Simulation summary

shorted parallel-plate capacitor made of (0001)-oriented WZ AlN and (111)-oriented, titanium-terminated TiN electrodes, 8 cation planes thick, rock-salt TiN strained to fit the film, abrupt single-domain model, with 1 N added for each outermost cation at its top interface | RPBE on r2SCAN+rVV10 geometries (remark: not checked against measurements; an electrode reconstructed) | difference between the polarities in the two interfaces' mean electron barrier (polarized up minus down): -0.54 eV | energy difference between the polarities (polarized up minus down): -3.51 J/m²
short-circuited metal-insulator-metal stack (metal: Mo(110), insulator: wurtzite Al0.67Sc0.33N(0001)), 8 cation planes thick, ordered alloy with zigzag chains of the rarer cation, bcc Mo strained to fit the film, abrupt single-domain model, with W in place of the metal of the electrode's first plane at its top interface | TASK on r2SCAN+rVV10 geometries (remark: not checked against measurements) | difference between the polarities in the two interfaces' mean electron barrier (polarized up minus down): 0.08 eV
shorted capacitor of polar (Pca21) Hf0.5Zr0.5O2 (001) on Ti-ended TiN(111) and under Pd(111), 8 cation planes thick, ordered alloy, rock-salt TiN and fcc Pd strained to fit the film, abrupt single-domain model, polarization counted from cubic fluorite | RPBE on r2SCAN+rVV10 geometries (remark: not checked against measurements; the top electrode is strained by up to 5.4%) | difference between the polarities in the two interfaces' mean electron barrier (polarized up minus down): 0.97 eV | energy difference between the polarities (polarized up minus down): -1.96 J/m²
shorted FeCAP made of (111)-oriented Pca21 HfO2 and Ru(0001) electrodes, 6 cation planes thick, hcp Ru strained to fit the film, abrupt single-domain model, polarization counted from cubic fluorite, with 1/2 O added for each outermost cation at its top interface | TASK on r2SCAN+rVV10 geometries (remark: not checked against measurements) | difference between the polarities in the two interfaces' mean electron barrier (polarized up minus down): -0.01 eV
shorted metal-ferroelectric-metal structure of Pca2_1 Hf0.5Zr0.5O2(001) with Ti-terminated TiN(111) as top and bottom electrodes, 8 cation planes thick, ordered alloy, rock-salt TiN strained to fit the film, abrupt single-domain model, polarization counted from cubic fluorite, with W in place of all the outermost cations and 1 O added for each outermost cation at its top interface | LDA on r2SCAN+rVV10 geometries (remark: not checked against measurements; sensitive to spin) | difference between the polarities in the two interfaces' mean electron barrier (polarized up minus down): 0.35 eV
a shorted capacitor of wurtzite Al0.67Sc0.33N (0001) between Pt(111) electrodes, 8 cation planes thick, ordered alloy with zigzag chains of the rarer cation, fcc Pt strained to fit the film, abrupt single-domain model, with Ta in place of the metal of the electrode's first plane at its top interface | LDA on r2SCAN+rVV10 geometries (remark: not checked against measurements; an electrode reconstructed) | difference between the polarities in the two interfaces' mean electron barrier (polarized up minus down): 0.26 eV | energy difference between the polarities (polarized up minus down): 2.46 J/m²
shorted metal-ferroelectric-metal structure of Pca2_1 Hf0.5Zr0.5O2(001) with O-terminated RuO2(100) as top and bottom electrodes, 8 cation planes thick, ordered alloy, rutile RuO2 strained to fit the film, abrupt single-domain model, polarization counted from cubic fluorite, with 1/2 H added for each outermost cation at its top interface | r2SCAN+rVV10 (remark: not checked against measurements; an electrode reconstructed; sensitive to spin) | difference between the polarities in the two interfaces' mean electron barrier (polarized up minus down): 0.36 eV